Calculated properties

Crystal	Space group	System	Theory	Result
wurtzite GaN	P63mc	In on Ga's site next to a vacancy of Ga, charge -2, spin 1/2, about Cs symmetry	hybrid DFT (HSE06)	sum of Ga atomic spin populations -0.01 electrons; sum of In atomic spin populations -0.01 electrons; sum of N atomic spin populations 1.02 electrons
β-Ga2O3	-	Hg_{Ga} defect, charge +1, spin 1, on the Ga site with 6 O at a mean 2.00 Å, about Cs symmetry	PBEsol on HSE06 geometries	sum of Ga atomic spin populations 0.01 electrons; sum of Hg atomic spin populations 0.41 electrons; sum of O atomic spin populations 1.58 electrons